DFT results

With r2SCAN+rVV10, we obtain for a freestanding Hf₀.₅Zr₀.₅O₂ membrane with (011) faces and 8 cation layers, derived from the monoclinic P21/c polymorph (alternate-plane Hf/Zr ordering, with in-plane lattice relaxation, areas of the bulk-truncated slab, bare surfaces) (remark: not checked against measurements) a lower principal in-plane strain from the bulk's lattice (positive if tensile) of -1.43 %, a higher principal in-plane strain from the bulk's lattice (positive if tensile) of 1.15 % and an energy gained by relaxing the in-plane lattice of 6.8 meV per cation.
Calculations on a vacuum-separated ZrO₂ (111) slab containing 3 cation planes and constructed from the non-centrosymmetric orthorhombic structure (space group Pca2_1) (c is the polar axis, no adsorbates, in-plane lattice allowed to relax, areas and surface polarity labels refer to the as-cut slab) with r2SCAN+rVV10 (remark: not checked against measurements; the film left that phase as it relaxed, and what it became depends on the search) yield a lower principal in-plane strain from the bulk's lattice (positive if tensile) of -7.07 %, a higher principal in-plane strain from the bulk's lattice (positive if tensile) of -4.52 % and an energy gained by relaxing the in-plane lattice of 135.1 meV per cation.
Calculations on a vacuum-separated HfO₂ (111) slab containing 3 cation planes and constructed from the non-centrosymmetric orthorhombic structure (space group Pca2_1) (polar axis: c, in-plane lattice: relaxed, reference area: as cut, adsorbates: none) with r2SCAN+rVV10 (remark: not checked against measurements) yield a lower principal in-plane strain from the bulk's lattice (positive if tensile) of -2.39 % and a higher principal in-plane strain from the bulk's lattice (positive if tensile) of -2.03 %.